* NdAlO3 (space group Cmcm), (010) surface: r²SCAN surface energy 1.18 J/m²